gas-phase dissociative ionization e⁻ + W(vinyl)Cl5 → W(vinyl)Cl4 + Cl⁺ + 2 e⁻ / B2GP-PLYP-D3(BJ)//ωB97X-D3(BJ) (remark: not checked against measurements) / thermochemical threshold at 0 K 14.93 eV
H-loss channel forming GeH2⁻ in DEA to gaseous GeH3 / ωB97M-V//ωB97X-D3(BJ) (remark: not checked against measurements) / thermochemical threshold at 0 K 1.35 eV
gas-phase dissociative ionization e⁻ + Li(dmae) → Li⁺ + dmae + 2 e⁻, dmae: 2-dimethylaminoethoxo / ωB97M-V//ωB97X-D3(BJ) (remark: not checked against measurements) / thermochemical threshold at 0 K 9.61 eV
gas-phase dissociative electron attachment e⁻ + SiH3(CH2tBu) → SiH2(CH2tBu) + H⁻ / PBE0-D3(BJ)//ωB97X-D3(BJ) (remark: not checked against measurements) / thermochemical threshold at 0 K 3.11 eV
gas-phase reaction e + RuCl2(CO)3 → RuCl(CO)3 + Cl⁺ + 2e / B2GP-PLYP-D3(BJ)//ωB97X-D3(BJ) (remark: not checked against measurements) / thermochemical threshold at 0 K 15.91 eV
electron-attachment-induced OH loss from gas-phase La(OH)3 giving La(OH)2⁻ / CCSD(T)//ωB97X-D3(BJ) (remark: not checked against measurements) / thermochemical threshold at 0 K 4.45 eV
gas-phase dissociative electron attachment e⁻ + Hf(MeCp)2Me(OMe) → Hf(MeCp)2Me⁻ + OCH3 / ωB97M-V//ωB97X-D3(BJ) (remark: not checked against measurements) / thermochemical threshold at 0 K 4.49 eV
gas-phase CO⁺ formation via e⁻ + RhH(CO) → RhH + CO⁺ + 2e⁻ / B2GP-PLYP-D3(BJ)//ωB97X-D3(BJ) (remark: not checked against measurements) / thermochemical threshold at 0 K 16.34 eV
electron-attachment-induced OH loss from gas-phase ZrF(OH) giving ZrF⁻ / PBE0-D3(BJ)//ωB97X-D3(BJ) (remark: not checked against measurements; a ground state's spin is unsure) / thermochemical threshold at 0 K 4.62 eV
dissociative electron attachment to gas-phase SiHFBr yielding H⁻ and SiFBr / PBE0-D3(BJ)//ωB97X-D3(BJ) (remark: not checked against measurements) / thermochemical threshold at 0 K 1.38 eV
the gas-phase dissociative ionization e⁻ + Hf(MeCp)2Me → Hf(MeCp)2⁺ + CH3 + 2 e⁻ / ωB97M-V//ωB97X-D3(BJ) (remark: not checked against measurements) / thermochemical threshold at 0 K 8.42 eV
the gas-phase dissociative electron attachment e⁻ + TiCl3(acac) → TiCl2(acac)⁻ + Cl, acac: acetylacetonato / ωB97M-V//ωB97X-D3(BJ) (remark: not checked against measurements; a ground state's spin is unsure; spin-contaminated) / thermochemical threshold at 0 K 1.43 eV